Crystal & System & Method & Remark & Result \\
\hline
aqueous [B(OH)2F-F]⁻ & before any attack on the bond shown by the dash & ωB97M-V/SMD//B3LYP-D4 & - & Wiberg bond index of the B–F bond to the leaving group 0.67; partial charge on the central B from IAO population analysis 1.02 e; IAO-derived partial atomic charge on the F being displaced -0.56 e; E(HOMO) -10.565 eV; orbital energy of the possibly diffuse LUMO 0.765 eV \\
first transition state in the aqueous cleavage of the B-F bond of [B(OH)F2-F]⁻ by OH⁻ & 3 further explicit waters, etchant at 1 mol/L, dissociative path; at this point: B-F breaks & ωB97M-V/SMD//B3LYP-D4 & continuum solvation is poor at so high a charge & Wiberg bond index of the B–F bond to the leaving group 0.18; partial charge on the central B from IAO population analysis 0.99 e; IAO-derived partial atomic charge on the F being displaced -0.67 e \\